Relaxed structures from a DFT study of these cases, among others:
- a bilayer of WSiGeN4 (N-Ge-N-W-N-Si-N from the bottom) on WSiGeN4 (N-Si-N-W-N-Ge-N from the bottom) in AbBcBbA BaAcAaB stacking; sites lettered from the bottom, anions in capitals
- a bilayer of WSiGeN4 (N-Ge-N-W-N-Si-N from the bottom) on WSiGeN4 (N-Si-N-W-N-Ge-N from the bottom) in AbBcBbA CbBaBbC stacking; sites lettered from the bottom, anions in capitals
- a bilayer of WSiGeN4 (N-Ge-N-W-N-Si-N from the bottom) on WSiGeN4 (N-Si-N-W-N-Ge-N from the bottom) midway between AbBcBbA BaAcAaB and AbBcBbA CbBaBbC stacking; sites lettered from the bottom, anions in capitals
- a bilayer of WSiGeN4 (N-Ge-N-W-N-Si-N from the bottom) on WSiGeN4 (N-Si-N-W-N-Ge-N from the bottom) in AbBcBbA AcCbCcA stacking; sites lettered from the bottom, anions in capitals
- a bilayer of WSiGeN4 (N-Ge-N-W-N-Si-N from the bottom) on WSiGeN4 (N-Si-N-W-N-Ge-N from the bottom) sliding from AbBcBbA BaAcAaB to AbBcBbA CbBaBbC stacking; sites lettered from the bottom, anions in capitals
- a bilayer of WSiGeN4 (N-Ge-N-W-N-Si-N from the bottom) on WSiGeN4 (N-Si-N-W-N-Ge-N from the bottom) with its upper layer shifted 1/6 of the cell's long diagonal from AbBcBbA AcCbCcA stacking; sites lettered from the bottom, anions in capitals
- a bilayer of WSiGeN4 (N-Ge-N-W-N-Si-N from the bottom) on WSiGeN4 (N-Si-N-W-N-Ge-N from the bottom) with its upper layer shifted 5/12 of the cell's long diagonal from AbBcBbA AcCbCcA stacking; sites lettered from the bottom, anions in capitals
- a bilayer of WSiGeN4 (N-Ge-N-W-N-Si-N from the bottom) on WSiGeN4 (N-Si-N-W-N-Ge-N from the bottom) with its upper layer shifted 7/12 of the cell's long diagonal from AbBcBbA AcCbCcA stacking; sites lettered from the bottom, anions in capitals

They can include metastable forms, forms that only their symmetry keeps from distorting, and reference structures, such as a clean host or a free molecule. Many lattices were held, and may come from another functional.

A free-standing sheet (2 Ge, 8 N, 2 Si and 2 W atoms), relaxed in r2SCAN+rVV10:
14
Lattice="2.5501 -1.4723 0 2.5501 1.4723 0 0 0 32" pbc="T T F"
N 0 0 7.148
Si 1.7 0 7.62
N 1.7 0 9.357
W 3.4 0 10.598
N 1.7 0 11.834
Ge 1.7 0 13.684
N 0 0 14.308
N 0 0 17.692
Ge 3.4 0 18.316
N 3.4 0 20.166
W 1.7 0 21.402
N 3.4 0 22.643
Si 3.4 0 24.38
N 0 0 24.852

A free-standing sheet (2 Ge, 8 N, 2 Si and 2 W atoms), relaxed in r2SCAN+rVV10 with the layers' lateral shift held:
14
Lattice="2.5501 -1.4723 0 2.5501 1.4723 0 0 0 32" pbc="T T F"
N 0.015 0 7.288
Si 1.715 0 7.761
N 1.708 0 9.498
W 3.406 0 10.738
N 1.703 0 11.974
Ge 1.677 0 13.825
N 5.076 0 14.447
N 0.874 0 17.553
Ge 4.273 0 18.175
N 4.247 0 20.026
W 2.544 0 21.262
N 4.242 0 22.502
Si 4.235 0 24.239
N 0.835 0 24.712

A free-standing sheet (2 Ge, 8 N, 2 Si and 2 W atoms), relaxed in r2SCAN+rVV10:
14
Lattice="2.5501 -1.4723 0 2.5501 1.4723 0 0 0 32" pbc="T T F"
N 0 0 7.455
Si 1.7 0 7.928
N 1.7 0 9.665
W 3.4 0 10.905
N 1.7 0 12.141
Ge 1.7 0 13.991
N 0 0 14.61
N 1.7 0 17.39
Ge 0 0 18.009
N 0 0 19.859
W 3.4 0 21.095
N 0 0 22.335
Si 0 0 24.072
N 1.7 0 24.545

A free-standing sheet (2 Ge, 8 N, 2 Si and 2 W atoms), relaxed in r2SCAN+rVV10 with the layers' lateral shift held:
14
Lattice="2.5501 -1.4723 0 2.5501 1.4723 0 0 0 32" pbc="T T F"
N 5.091 0 7.418
Si 1.691 0 7.891
N 1.695 0 9.628
W 3.396 0 10.868
N 1.698 0 12.104
Ge 1.714 0 13.954
N 0.015 0 14.575
N 2.11 0 17.425
Ge 0.411 0 18.046
N 0.427 0 19.896
W 3.829 0 21.132
N 0.43 0 22.372
Si 0.434 0 24.109
N 2.134 0 24.582

A free-standing sheet (2 Ge, 8 N, 2 Si and 2 W atoms), relaxed in r2SCAN+rVV10 with the layers' lateral shift held:
14
Lattice="2.5501 -1.4723 0 2.5501 1.4723 0 0 0 32" pbc="T T F"
N 5.095 0 7.369
Si 1.695 0 7.841
N 1.697 0 9.578
W 3.398 0 10.819
N 1.699 0 12.055
Ge 1.709 0 13.905
N 0.009 0 14.527
N 2.541 0 17.473
Ge 0.841 0 18.095
N 0.851 0 19.945
W 4.253 0 21.181
N 0.853 0 22.422
Si 0.856 0 24.159
N 2.556 0 24.631

A free-standing sheet (2 Ge, 8 N, 2 Si and 2 W atoms), relaxed in r2SCAN+rVV10 with the layers' lateral shift held:
14
Lattice="2.5501 -1.4723 0 2.5501 1.4723 0 0 0 32" pbc="T T F"
N 0 0 7.361
Si 1.7 0 7.833
N 1.7 0 9.57
W 3.4 0 10.811
N 1.7 0 12.047
Ge 1.701 0 13.897
N 0 0 14.52
N 2.975 0 17.48
Ge 1.274 0 18.103
N 1.275 0 19.953
W 4.675 0 21.189
N 1.275 0 22.43
Si 1.275 0 24.167
N 2.975 0 24.639

A free-standing sheet (2 Ge, 8 N, 2 Si and 2 W atoms), relaxed in r2SCAN+rVV10:
14
Lattice="2.5501 -1.4723 0 2.5501 1.4723 0 0 0 32" pbc="T T F"
N 0 0 7.367
Si 1.7 0 7.84
N 1.7 0 9.577
W 3.4 0 10.817
N 1.7 0 12.053
Ge 1.7 0 13.904
N 0 0 14.527
N 3.4 0 17.473
Ge 1.7 0 18.096
N 1.7 0 19.947
W 0 0 21.183
N 1.7 0 22.423
Si 1.7 0 24.16
N 3.4 0 24.633

A free-standing sheet (2 Ge, 8 N, 2 Si and 2 W atoms), relaxed in r2SCAN+rVV10 with the layers' lateral shift held:
14
Lattice="2.5501 -1.4723 0 2.5501 1.4723 0 0 0 32" pbc="T T F"
N 5.092 0 7.256
Si 1.692 0 7.729
N 1.696 0 9.466
W 3.397 0 10.706
N 1.699 0 11.942
Ge 1.712 0 13.793
N 0.013 0 14.416
N 4.237 0 17.584
Ge 2.538 0 18.207
N 2.552 0 20.058
W 0.853 0 21.294
N 2.554 0 22.534
Si 2.558 0 24.271
N 4.259 0 24.744

A free-standing sheet (1 Ge, 4 N, 1 Si and 1 W atoms), relaxed in r2SCAN+rVV10:
7
Lattice="2.5501 -1.4723 0 2.5501 1.4723 0 0 0 32" pbc="T T F"
N 0 0 12.419
Si 1.7 0 12.892
N 1.7 0 14.629
W 3.4 0 15.869
N 1.7 0 17.105
Ge 1.7 0 18.956
N 0 0 19.581

A free-standing sheet (2 Ge, 8 N, 2 Si and 2 W atoms), relaxed in rev-vdW-DF2:
14
Lattice="2.5625 -1.4794 0 2.5625 1.4794 0 0 0 32" pbc="T T F"
N 0 0 7.095
Si 1.708 0 7.573
N 1.708 0 9.321
W 3.417 0 10.561
N 1.708 0 11.797
Ge 1.708 0 13.661
N 0 0 14.3
N 0 0 17.7
Ge 3.417 0 18.339
N 3.417 0 20.203
W 1.708 0 21.439
N 3.417 0 22.679
Si 3.417 0 24.427
N 0 0 24.905

A free-standing sheet (2 Ge, 8 N, 2 Si and 2 W atoms), relaxed in rev-vdW-DF2 with the layers' lateral shift held:
14
Lattice="2.5625 -1.4794 0 2.5625 1.4794 0 0 0 32" pbc="T T F"
N 0.012 0 7.219
Si 1.72 0 7.697
N 1.715 0 9.445
W 3.421 0 10.685
N 1.711 0 11.921
Ge 1.69 0 13.786
N 5.106 0 14.424
N 0.873 0 17.576
Ge 4.289 0 18.214
N 4.268 0 20.079
W 2.558 0 21.315
N 4.264 0 22.555
Si 4.259 0 24.303
N 0.842 0 24.781

A free-standing sheet (2 Ge, 8 N, 2 Si and 2 W atoms), relaxed in rev-vdW-DF2:
14
Lattice="2.5625 -1.4794 0 2.5625 1.4794 0 0 0 32" pbc="T T F"
N 0 0 7.384
Si 1.708 0 7.862
N 1.708 0 9.61
W 3.417 0 10.85
N 1.708 0 12.086
Ge 1.708 0 13.95
N 0 0 14.586
N 1.708 0 17.414
Ge 0 0 18.05
N 0 0 19.914
W 3.417 0 21.15
N 0 0 22.39
Si 0 0 24.138
N 1.708 0 24.616

A free-standing sheet (2 Ge, 8 N, 2 Si and 2 W atoms), relaxed in rev-vdW-DF2 with the layers' lateral shift held:
14
Lattice="2.5625 -1.4794 0 2.5625 1.4794 0 0 0 32" pbc="T T F"
N 5.117 0 7.348
Si 1.7 0 7.826
N 1.704 0 9.574
W 3.413 0 10.814
N 1.706 0 12.05
Ge 1.722 0 13.914
N 0.014 0 14.551
N 2.122 0 17.449
Ge 0.414 0 18.086
N 0.429 0 19.95
W 3.847 0 21.186
N 0.432 0 22.426
Si 0.435 0 24.174
N 2.144 0 24.652

A free-standing sheet (2 Ge, 8 N, 2 Si and 2 W atoms), relaxed in rev-vdW-DF2 with the layers' lateral shift held:
14
Lattice="2.5625 -1.4794 0 2.5625 1.4794 0 0 0 32" pbc="T T F"
N 5.12 0 7.297
Si 1.703 0 7.775
N 1.705 0 9.523
W 3.414 0 10.763
N 1.707 0 11.999
Ge 1.717 0 13.863
N 0.008 0 14.501
N 2.554 0 17.499
Ge 0.846 0 18.137
N 0.856 0 20.001
W 4.273 0 21.237
N 0.857 0 22.477
Si 0.859 0 24.225
N 2.568 0 24.703

A free-standing sheet (2 Ge, 8 N, 2 Si and 2 W atoms), relaxed in rev-vdW-DF2 with the layers' lateral shift held:
14
Lattice="2.5625 -1.4794 0 2.5625 1.4794 0 0 0 32" pbc="T T F"
N 0 0 7.288
Si 1.708 0 7.766
N 1.708 0 9.514
W 3.416 0 10.754
N 1.708 0 11.99
Ge 1.709 0 13.855
N 0 0 14.493
N 2.989 0 17.507
Ge 1.28 0 18.145
N 1.282 0 20.01
W 4.698 0 21.246
N 1.281 0 22.486
Si 1.281 0 24.234
N 2.99 0 24.712

A free-standing sheet (2 Ge, 8 N, 2 Si and 2 W atoms), relaxed in rev-vdW-DF2:
14
Lattice="2.5625 -1.4794 0 2.5625 1.4794 0 0 0 32" pbc="T T F"
N 0 0 7.296
Si 1.708 0 7.773
N 1.708 0 9.521
W 3.417 0 10.762
N 1.708 0 11.998
Ge 1.708 0 13.862
N 0 0 14.501
N 3.417 0 17.499
Ge 1.708 0 18.138
N 1.708 0 20.002
W 0 0 21.238
N 1.708 0 22.479
Si 1.708 0 24.227
N 3.417 0 24.704

A free-standing sheet (2 Ge, 8 N, 2 Si and 2 W atoms), relaxed in rev-vdW-DF2 with the layers' lateral shift held:
14
Lattice="2.5625 -1.4794 0 2.5625 1.4794 0 0 0 32" pbc="T T F"
N 5.118 0 7.196
Si 1.701 0 7.674
N 1.705 0 9.422
W 3.414 0 10.662
N 1.707 0 11.898
Ge 1.718 0 13.762
N 0.011 0 14.401
N 4.26 0 17.599
Ge 2.552 0 18.238
N 2.564 0 20.102
W 0.857 0 21.338
N 2.566 0 22.578
Si 2.569 0 24.326
N 4.278 0 24.804

A free-standing sheet (1 Ge, 4 N, 1 Si and 1 W atoms), relaxed in rev-vdW-DF2:
7
Lattice="2.5625 -1.4794 0 2.5625 1.4794 0 0 0 32" pbc="T T F"
N 0 0 12.398
Si 1.708 0 12.875
N 1.708 0 14.623
W 3.417 0 15.864
N 1.708 0 17.099
Ge 1.708 0 18.964
N 0 0 19.602

A free-standing sheet (2 Ge, 8 N, 2 Si and 2 W atoms), relaxed in optB86b-vdW:
14
Lattice="2.5612 -1.4787 0 2.5612 1.4787 0 0 0 32" pbc="T T F"
N 0 0 7.104
Si 1.707 0 7.584
N 1.707 0 9.332
W 3.415 0 10.573
N 1.707 0 11.809
Ge 1.707 0 13.673
N 0 0 14.313
N 0 0 17.687
Ge 3.415 0 18.327
N 3.415 0 20.191
W 1.707 0 21.427
N 3.415 0 22.668
Si 3.415 0 24.416
N 0 0 24.896

A free-standing sheet (2 Ge, 8 N, 2 Si and 2 W atoms), relaxed in optB86b-vdW with the layers' lateral shift held:
14
Lattice="2.5612 -1.4787 0 2.5612 1.4787 0 0 0 32" pbc="T T F"
N 0.013 0 7.229
Si 1.72 0 7.71
N 1.714 0 9.458
W 3.42 0 10.699
N 1.71 0 11.935
Ge 1.688 0 13.799
N 5.101 0 14.438
N 0.875 0 17.562
Ge 4.288 0 18.201
N 4.266 0 20.065
W 2.556 0 21.301
N 4.262 0 22.542
Si 4.256 0 24.29
N 0.841 0 24.771

A free-standing sheet (2 Ge, 8 N, 2 Si and 2 W atoms), relaxed in optB86b-vdW:
14
Lattice="2.5612 -1.4787 0 2.5612 1.4787 0 0 0 32" pbc="T T F"
N 0 0 7.387
Si 1.707 0 7.868
N 1.707 0 9.616
W 3.415 0 10.857
N 1.707 0 12.093
Ge 1.707 0 13.956
N 0 0 14.593
N 1.707 0 17.407
Ge 0 0 18.044
N 0 0 19.907
W 3.415 0 21.143
N 0 0 22.384
Si 0 0 24.132
N 1.707 0 24.613

A free-standing sheet (2 Ge, 8 N, 2 Si and 2 W atoms), relaxed in optB86b-vdW with the layers' lateral shift held:
14
Lattice="2.5612 -1.4787 0 2.5612 1.4787 0 0 0 32" pbc="T T F"
N 5.113 0 7.355
Si 1.699 0 7.835
N 1.703 0 9.584
W 3.411 0 10.824
N 1.705 0 12.061
Ge 1.721 0 13.924
N 0.014 0 14.562
N 2.12 0 17.438
Ge 0.413 0 18.076
N 0.429 0 19.939
W 3.845 0 21.176
N 0.432 0 22.416
Si 0.436 0 24.165
N 2.143 0 24.645

A free-standing sheet (2 Ge, 8 N, 2 Si and 2 W atoms), relaxed in optB86b-vdW with the layers' lateral shift held:
14
Lattice="2.5612 -1.4787 0 2.5612 1.4787 0 0 0 32" pbc="T T F"
N 5.117 0 7.302
Si 1.702 0 7.783
N 1.704 0 9.531
W 3.413 0 10.772
N 1.706 0 12.008
Ge 1.716 0 13.871
N 0.009 0 14.511
N 2.552 0 17.489
Ge 0.845 0 18.129
N 0.855 0 19.992
W 4.271 0 21.228
N 0.857 0 22.469
Si 0.859 0 24.217
N 2.567 0 24.698

A free-standing sheet (2 Ge, 8 N, 2 Si and 2 W atoms), relaxed in optB86b-vdW with the layers' lateral shift held:
14
Lattice="2.5612 -1.4787 0 2.5612 1.4787 0 0 0 32" pbc="T T F"
N 0 0 7.293
Si 1.707 0 7.773
N 1.707 0 9.522
W 3.415 0 10.762
N 1.707 0 11.999
Ge 1.708 0 13.862
N 0 0 14.502
N 2.988 0 17.498
Ge 1.28 0 18.138
N 1.281 0 20.001
W 4.696 0 21.238
N 1.281 0 22.478
Si 1.281 0 24.227
N 2.988 0 24.707

A free-standing sheet (2 Ge, 8 N, 2 Si and 2 W atoms), relaxed in optB86b-vdW:
14
Lattice="2.5612 -1.4787 0 2.5612 1.4787 0 0 0 32" pbc="T T F"
N 0 0 7.301
Si 1.707 0 7.782
N 1.707 0 9.53
W 3.415 0 10.771
N 1.707 0 12.007
Ge 1.707 0 13.871
N 0 0 14.512
N 3.415 0 17.488
Ge 1.707 0 18.129
N 1.707 0 19.993
W 0 0 21.229
N 1.707 0 22.47
Si 1.707 0 24.218
N 3.415 0 24.699

A free-standing sheet (2 Ge, 8 N, 2 Si and 2 W atoms), relaxed in optB86b-vdW with the layers' lateral shift held:
14
Lattice="2.5612 -1.4787 0 2.5612 1.4787 0 0 0 32" pbc="T T F"
N 5.115 0 7.201
Si 1.7 0 7.681
N 1.703 0 9.43
W 3.412 0 10.671
N 1.706 0 11.907
Ge 1.719 0 13.77
N 0.012 0 14.411
N 4.256 0 17.589
Ge 2.55 0 18.23
N 2.563 0 20.093
W 0.857 0 21.329
N 2.565 0 22.57
Si 2.569 0 24.319
N 4.276 0 24.799

A free-standing sheet (1 Ge, 4 N, 1 Si and 1 W atoms), relaxed in optB86b-vdW:
7
Lattice="2.5612 -1.4787 0 2.5612 1.4787 0 0 0 32" pbc="T T F"
N 0 0 12.395
Si 1.707 0 12.876
N 1.707 0 14.624
W 3.415 0 15.865
N 1.707 0 17.101
Ge 1.707 0 18.965
N 0 0 19.605

A free-standing sheet (2 Ge, 8 N, 2 Si and 2 W atoms), relaxed in LDA:
14
Lattice="2.5396 -1.4662 0 2.5396 1.4662 0 0 0 32" pbc="T T F"
N 0 0 7.117
Si 1.693 0 7.588
N 1.693 0 9.323
W 3.386 0 10.549
N 1.693 0 11.772
Ge 1.693 0 13.618
N 0 0 14.238
N 0 0 17.762
Ge 3.386 0 18.382
N 3.386 0 20.228
W 1.693 0 21.451
N 3.386 0 22.677
Si 3.386 0 24.412
N 0 0 24.883

A free-standing sheet (2 Ge, 8 N, 2 Si and 2 W atoms), relaxed in LDA with the layers' lateral shift held:
14
Lattice="2.5396 -1.4662 0 2.5396 1.4662 0 0 0 32" pbc="T T F"
N 0.01 0 7.288
Si 1.703 0 7.759
N 1.698 0 9.494
W 3.39 0 10.72
N 1.695 0 11.943
Ge 1.678 0 13.788
N 5.064 0 14.409
N 0.862 0 17.591
Ge 4.247 0 18.212
N 4.231 0 20.057
W 2.536 0 21.28
N 4.228 0 22.506
Si 4.223 0 24.241
N 0.837 0 24.712

A free-standing sheet (2 Ge, 8 N, 2 Si and 2 W atoms), relaxed in LDA:
14
Lattice="2.5396 -1.4662 0 2.5396 1.4662 0 0 0 32" pbc="T T F"
N 0 0 7.502
Si 1.693 0 7.972
N 1.693 0 9.707
W 3.386 0 10.933
N 1.693 0 12.156
Ge 1.693 0 14.002
N 0 0 14.619
N 1.693 0 17.381
Ge 0 0 17.998
N 0 0 19.844
W 3.386 0 21.067
N 0 0 22.293
Si 0 0 24.028
N 1.693 0 24.498

A free-standing sheet (2 Ge, 8 N, 2 Si and 2 W atoms), relaxed in LDA with the layers' lateral shift held:
14
Lattice="2.5396 -1.4662 0 2.5396 1.4662 0 0 0 32" pbc="T T F"
N 5.07 0 7.458
Si 1.684 0 7.929
N 1.688 0 9.664
W 3.382 0 10.89
N 1.691 0 12.113
Ge 1.708 0 13.959
N 0.015 0 14.577
N 2.101 0 17.423
Ge 0.409 0 18.041
N 0.425 0 19.887
W 3.813 0 21.11
N 0.428 0 22.336
Si 0.433 0 24.071
N 2.126 0 24.542

A free-standing sheet (2 Ge, 8 N, 2 Si and 2 W atoms), relaxed in LDA with the layers' lateral shift held:
14
Lattice="2.5396 -1.4662 0 2.5396 1.4662 0 0 0 32" pbc="T T F"
N 5.073 0 7.386
Si 1.687 0 7.856
N 1.69 0 9.592
W 3.384 0 10.818
N 1.692 0 12.041
Ge 1.703 0 13.886
N 0.009 0 14.506
N 2.53 0 17.494
Ge 0.837 0 18.114
N 0.848 0 19.959
W 4.235 0 21.182
N 0.85 0 22.408
Si 0.852 0 24.144
N 2.545 0 24.614

A free-standing sheet (2 Ge, 8 N, 2 Si and 2 W atoms), relaxed in LDA with the layers' lateral shift held:
14
Lattice="2.5396 -1.4662 0 2.5396 1.4662 0 0 0 32" pbc="T T F"
N 5.078 0 7.364
Si 1.692 0 7.834
N 1.692 0 9.57
W 3.386 0 10.796
N 1.693 0 12.018
Ge 1.695 0 13.864
N 0.001 0 14.485
N 2.961 0 17.515
Ge 1.268 0 18.136
N 1.27 0 19.982
W 4.656 0 21.204
N 1.27 0 22.43
Si 1.271 0 24.166
N 2.964 0 24.636

A free-standing sheet (2 Ge, 8 N, 2 Si and 2 W atoms), relaxed in LDA:
14
Lattice="2.5396 -1.4662 0 2.5396 1.4662 0 0 0 32" pbc="T T F"
N 0 0 7.372
Si 1.693 0 7.843
N 1.693 0 9.578
W 3.386 0 10.804
N 1.693 0 12.027
Ge 1.693 0 13.873
N 0 0 14.494
N 3.386 0 17.506
Ge 1.693 0 18.127
N 1.693 0 19.973
W 0 0 21.196
N 1.693 0 22.422
Si 1.693 0 24.157
N 3.386 0 24.628

A free-standing sheet (2 Ge, 8 N, 2 Si and 2 W atoms), relaxed in LDA with the layers' lateral shift held:
14
Lattice="2.5396 -1.4662 0 2.5396 1.4662 0 0 0 32" pbc="T T F"
N 5.075 0 7.246
Si 1.688 0 7.717
N 1.691 0 9.452
W 3.384 0 10.678
N 1.692 0 11.901
Ge 1.7 0 13.747
N 0.007 0 14.367
N 4.225 0 17.633
Ge 2.533 0 18.253
N 2.54 0 20.099
W 0.848 0 21.322
N 2.542 0 22.548
Si 2.544 0 24.283
N 4.237 0 24.754

A free-standing sheet (1 Ge, 4 N, 1 Si and 1 W atoms), relaxed in LDA:
7
Lattice="2.5396 -1.4662 0 2.5396 1.4662 0 0 0 32" pbc="T T F"
N 0 0 12.439
Si 1.693 0 12.91
N 1.693 0 14.645
W 3.386 0 15.871
N 1.693 0 17.094
Ge 1.693 0 18.94
N 0 0 19.561

A free-standing sheet (2 Ge, 8 N, 2 Si and 2 W atoms), relaxed in r2SCAN+rVV10 with the layers' lateral shift held:
14
Lattice="2.5501 -1.4723 0 2.5501 1.4723 0 0 0 32" pbc="T T F"
N 2.545 1.459 7.335
Si 1.695 -0.013 7.808
N 1.697 -0.007 9.545
W 3.398 -0.005 10.786
N 1.699 -0.003 12.022
Ge 1.709 0.02 13.873
N 2.559 -1.451 14.495
N 2.541 0.347 17.505
Ge 0.841 0.348 18.127
N 0.851 0.371 19.978
W 4.253 0.373 21.214
N 0.853 0.375 22.455
Si 0.856 0.381 24.192
N 2.556 0.381 24.665
